cubic caesium lead chloride; HSE06 + SOC; relaxation-time-normalized electrical conductivity of the undoped crystal at 900 K 0.00043 ×10¹⁸ per Ω m s